First-principles data

| compound | symmetry | method | remark | alloy formation enthalpy from the Cmmm parent compounds HfZrO4 and HfZrS4 [meV atom⁻¹] |
|---|---|---|---|---|
| HfZrS3O | Amm2 | SevenNet-0 (machine-learned potential) | doubtful: the cell and its end members may not have kept one structure | 46.74 |